LDA predicts that Zr5Sb3Se (P63/mcm) has a density of states within about 0.4 eV of the Fermi level of 0.604 states/eV per atom.
optB88-vdW gives NbW2S3Te3 (Cm) a density of states within about 0.4 eV of the Fermi level of 0.349 states/eV per atom.